DFT results

optB88-vdW//rev-vdW-DF2 run on Al(CH3CH(CH2)CH3)Cl2 on the Al/Rh-terminated RhAl(110) surface (remark: the same calculation in rev-vdW-DF2 missed its lab check) finished: adsorption energy (negative if bound) = -2.09 eV, formation energy (against Al(s), CH4(g), HCl(g) and H2(g)) = -1.96 eV
RPBE//r2SCAN+rVV10 run on I adsorbed on clean Ag(111), coverage 3.5 nm⁻², reaction I(g) → I(surface), lateral cell area of 0.86 nm² (remark: r2SCAN+rVV10 missed its lab check) finished: mean reaction energy (from zero up to this coverage) = -2.01 eV
r²SCAN run on low-density amorphous structure of InGaZnO4 at 4.75 grams per cubic centimetre, Ga atom (with a share of the trapped electrons; neighbours O at 1.83, 1.88 and 1.93 Å; nearest metal Ga at 2.42 Å; 2.96 Å from the defect) at interstitial H (charge -1; as a hydroxyl; nearest metals Ga at 2.4 Å, Zn at 2.6 Å, In at 2.6 Å, Ga at 3.0 Å and Ga at 3.1 Å) (remark: such values missed their lab check; a learned potential made the glass; metals trap two of the electrons, and in HSE06 such forms are almost never as stable as charge +1; includes a lasting rearrangement of the glass) finished: quadrupole coupling C_Q of ⁷¹Ga = 23.9 MHz, field-gradient asymmetry η = 0.79
RPBE ΔSCF on r2SCAN+rVV10 geometries run on 1 ML H(fcc)/Ru(0001), O atom (in C4H9O; bonded to C, and to 3 Ru of the surface) of reacted butanal (turned into C4H9O (with H from the slab, on Ru)), adsorbed at an areal density of 0.99/nm² (remark: not checked against measurements; other products may be lower) finished: core-level O 1s binding-energy shift (relative to O bonded to C in gaseous butanal, after adding the adsorbate-free surface's work function) = -2.04 eV
HSE06 (partly with r2SCAN force constants) + T-matrix and Boltzmann transport run on 3C-carborundum (F-43m, no. 216), Pt_C, q = +2, n_def = 1 × 10²⁰ cm⁻³, no scattering by free carriers (remark: the same calculation in r2SCAN missed its lab check on dopants that give free carriers; from a small supercell, whose images affect the defect strongly) finished: mean phonon-defect scattering rate from the mass change alone (2 THz) = 4.7 ns⁻¹, mean phonon-defect scattering rate from the mass change alone (3 THz) = 65 ns⁻¹, mean phonon-defect scattering rate from the mass change alone (4 THz) = 840 ns⁻¹, mean phonon-defect scattering rate from the mass change alone (6 THz) = 130 ns⁻¹, mean phonon-defect scattering rate from the mass change alone (8 THz) = 66 ns⁻¹, mean phonon-defect scattering rate from the mass change alone (12 THz) = 78 ns⁻¹
optB86b-vdW run on an antiparallel bilayer of HfS2 sliding from AbC AcB to AbC BaC stacking, at +2% biaxial strain, sites lettered from the bottom, anions in capitals (remark: not checked against measurements) finished: lattice constant (fixed at the lone layer's with this strain) = 3.685 Å, change in the electrostatic potential step (vacuum above minus below) = -51.4 mV, switchable 2D polarization (half the magnitude of the change in the vertical dipole per area) = 0.228 pC/m, 2D elastic constant C11 of one layer = 75.0 N/m, 2D elastic constant C12 of one layer = 10.4 N/m
r2SCAN+rVV10//PBE0-D3(BJ) run on gas-phase reaction Mo((CH3)3CN)2(N(CH3)2)2 → MoH((CH3)3CN)2(N(CH3)2) + CH3NCH2 (remark: the same calculation in ωB97M-V missed its lab check on main-group barriers) finished: activation enthalpy at 298 K (one step) = 188.6 kJ/mol
r2SCAN with half a core hole run on amorphous In-Ga-Zn-O (In:Ga:Zn = 3:1:1), O atom (neighbours In at 2.06 Å (which has 7 O), In at 2.09 Å (6 O), In at 2.15 Å (5 O)), quenched sample no. 1, free of defects, convolved with a 1 eV broadening function, energies calibrated on the observed peak of ZnO (remark: not checked against measurements; a learned potential made the glass) finished: peak cross-section of the O K-edge absorption (1st of 4 peaks) = 1.07 Mb, peak cross-section of the O K-edge absorption (2nd of 4 peaks) = 0.76 Mb, peak cross-section of the O K-edge absorption (3rd of 4 peaks) = 0.91 Mb, peak cross-section of the O K-edge absorption (4th of 4 peaks) = 0.42 Mb
rev-vdW-DF2 run on isolated sulfur adatom on an unsupported phosphorene monolayer (remark: not checked against measurements) finished: formation energy when neutral (from α-S) = 0.04 eV
PW6B95-D3(BJ)//ωB97X-D3(BJ) run on the gas-phase reaction HfI4 + Si(OH)(OSiH3)3 → Hf(OH)I3 + SiI(OSiH3)3, second reactant: a molecular model of a lone silanol; surface modeled: silica (remark: not checked against measurements; the saddle lies below the separated products; another of the model's groups binds in the highest saddle, which may lie too low) finished: activation enthalpy at 298 K (from separated reactants, singlet path) = 2.0 kJ/mol
r²SCAN run on amorphous In-Zn mixed oxide with a molar In-to-Zn ratio of 1:2, Zn atom (bonded to 4 O; 2.52 Å from the defect) (the lower in shift of 2 such) at interstitial H (charge -1; as a hydroxyl; nearest metals Zn at 2.5 Å, Zn at 2.5 Å, In at 2.5 Å, Zn at 2.6 Å and Zn at 2.8 Å) (remark: not checked against measurements; a learned potential made the glass; metals trap two of the electrons, and in HSE06 such forms are almost never as stable as charge +1; without the cell's charged background, about 0.2 eV higher per unit of positive charge; with the core hole its sign may differ) finished: initial-state Zn 1s binding-energy shift (relative to its element's mean in the defect-free film) = 0.16 eV, initial-state Zn 1s binding-energy shift (relative to the same atom without the defect) = 0.19 eV
ωB97M-V//ωB97X-D3(BJ) run on gas-phase dissociation AlMe2Cl⁻ → AlMeCl⁻ + CH3 (remark: not checked against measurements) finished: dissociation energy at 0 K = 2.25 eV
HSE06-D3(BJ)//r2SCAN+rVV10 with a ωB97M-V cluster correction run on Si(100)-(2×1) passivated with one F per dimer atom (two per dimer), etch step (*Ge)SiF3 + *Ge-F → *Ge + *Ge + SiF4(g) (SiF4 leaving, with a neighbour's F; once the site has reacted with 2 F2; Ge in place of two of the site's Si neighbours), lateral cell area of 1.18 nm² (remark: r2SCAN+rVV10 missed its lab check on desorption) finished: reaction energy (to the separated products) = 0.08 eV, desorption energy of the gaseous product = 0.37 eV
RPBE//rev-vdW-DF2 run on cyclo[CH2CH2CHCHCH]* → CpH* + H* on Mo(321) (remark: not checked against measurements) finished: reaction energy (each species adsorbed separately) = -0.29 eV
RPBE//rev-vdW-DF2 run on Ta(HBr)(NH2)Br* → Ta(NH2)Br* + HBr* on TaN(10-11) (ε phase, N-term.) (remark: the top lies below the separated reactants or products) finished: activation barrier from the adsorbed reactant = -0.01 eV
RPA@PBEsol//r2SCAN+rVV10 run on adsorption system of H2O on hydroxylated HfO2(001) (monoclinic phase), 7.6 bridging OH nm^-2, molecularly adsorbed at 0.95 per nm² (remark: not checked against measurements) finished: adsorption energy (negative if bound) = -0.83 eV
HSE06-D3//r2SCAN+rVV10 run on Pt(MeCp)Me3 adsorbed on bare anatase TiO2(101), molecularly adsorbed at 0.86 per nm² (remark: not checked against measurements) finished: adsorption energy (negative if bound) = -1.10 eV
r2SCAN ΔSCF on r2SCAN+rVV10 geometries run on a-SiO2 functionalized with OH at 4.1 groups/nm², C atom (in C4H10OSi; bonded to 2 H and 2 C) of the adsorbed product of the step O-H* + O-Si(nPr)(OMe)2* → (O)2Si(nPr)(OMe)* + MeOH (earlier: Si(nPr)(OMe)3 binds at O-H and loses OMe as MeOH), adsorbed at an areal density of 0.69/nm² (remark: not checked against measurements; one small patch, and a learned potential made the glass; the surface is metastable, as it has a lower form; the product may have lower forms) finished: core-level C 1s binding-energy shift (relative to C bonded to 2 H and 2 C in gaseous Si(nPr)(OMe)3) = 0.26 eV, initial-state part of the C 1s shift (relative to C bonded to 2 H and 2 C in gaseous Si(nPr)(OMe)3) = 0.74 eV, final-state (screening) part of the C 1s shift (relative to C bonded to 2 H and 2 C in gaseous Si(nPr)(OMe)3) = -0.48 eV
B2GP-PLYP-D3(BJ)//ωB97X-D3(BJ) run on gas-phase dissociative ionization e⁻ + Ge(OH)(acac) → Ge(OH)⁺ + acac + 2 e⁻, acac: acetylacetonato (remark: not checked against measurements) finished: thermochemical threshold energy at 0 K = 11.02 eV
r2SCAN+rVV10 run on AlN(10-10), with one OH on each top Al and one H on each top N, after adsorbing 8.6 HCl per nm², lateral cell area of 0.93 nm² (remark: a rebuilt layer, which a real surface needn't reach; from a provisional projection; the starting surface has a lower form) finished: mean ICOHP of the intact back bonds to N before the modification (surface Al bonded to 1 Cl of the added atoms) = -5.43 eV, mean ICOHP of the intact back bonds to N after the modification (surface Al bonded to 1 Cl of the added atoms) = -5.42 eV
ωB97M-V//ωB97X-D3(BJ) run on reaction SnF2(NH2)(g) + e⁻ → SnF(NH2)⁻(g) + F(g) (remark: not checked against measurements) finished: thermochemical threshold energy at 0 K = 2.37 eV
LAK on r2SCAN geometries run on amorphous In-Ga-Zn oxide (In:Ga:Zn = 1:1:4), In atom (bonded to 6 O; 3.61 Å from the defect) at interstitial H (charge -1; as H on metal; nearest metals In at 1.8 Å, In at 2.0 Å, Zn at 3.0 Å, Zn at 3.0 Å and Zn at 3.2 Å) (remark: such values missed their lab check, which had only other elements; a learned potential made the glass; usually not the lowest form at this charge; includes a lasting rearrangement of the glass) finished: quadrupole coupling C_Q of ¹¹⁵In = 263 MHz
harmonic transition-state theory on RPBE//rev-vdW-DF2 run on the reaction Al(iPr-amd)I* → Al(iPr-amd)* + I* on Al/Ni-terminated NiAl(110), iPr-amd: N,N'-diisopropylacetamidinate (remark: a bond is so stretched that an adsorbate may be little more than its pieces) finished: log10 of the forward rate constant in s⁻¹ (200 °C) = 10.0, log10 of the forward rate constant in s⁻¹ (300 °C) = 10.4, log10 of the forward rate constant in s⁻¹ (400 °C) = 10.7
LC-ωPBE-D3(BJ)/SMD//B3LYP-D4 run on the aqueous cleavage of the Ga-N bond of Ga(OH)2(H2O)-NHGa(OH)2(H2O) (a cluster model of GaN) by Cl⁻, 3 further explicit waters, etchant at 1 mol/L, a path on which the metal first binds the new group (remark: this method missed its lab check; the metal has fewer neighbors than in many solids, so may react far more easily than its film; the metal may hold too few waters; ωB97M-V's barriers on metals are below measured ones; forms with a further bridge, which can be much lower, were left out) finished: Gibbs energy barrier at 25 °C (largest rise from the reactants or any minimum reached first) = 57.6 kJ/mol, log10 of the Eyring rate per bond in s⁻¹ (25 °C, 1 mol/L of etchant) = 2.7